According to r2SCAN+rVV10, HCl/GaN(10-10) (4.1 molecules nm⁻² adsorbed on the clean surface) (cell area 0.99 nm²) (remark: from a provisional projection) has a back-bond strength as mean ICOHP before modification, N–Ga bonds that stay intact at surface N bonding to 1 added H of -7.05 eV and a bond-averaged ICOHP for intact back bonds from surface N with 1 added H to neighboring Ga, after modification of -5.62 eV.